r2SCAN gives Mg2Cd2STe3 (Pmm2, orthorhombic) a lowest optical phonon at the zone centre (negative if imaginary) of 37.33 cm⁻¹.
PBEsol predicts that NbRu2Pt intermetallic (P4/mmm, tetragonal) has a lowest optical phonon at the zone centre (negative if imaginary) of 134.8 cm⁻¹.
SevenNet-0 (machine-learned potential) gives Ag2ScBO4 (I-4) a lowest optical phonon at the zone centre (negative if imaginary) of 56.70 cm⁻¹.
PBEsol predicts that YGaAl3N5 (Imm2) (+1.5% biaxial strain in the (100) plane, other dimensions held) has a lowest optical phonon at the zone centre (negative if imaginary) of 87.65 cm⁻¹, a mean electronic relative permittivity of 5.761 and a long-wavelength refractive index (mean over directions) of 2.400.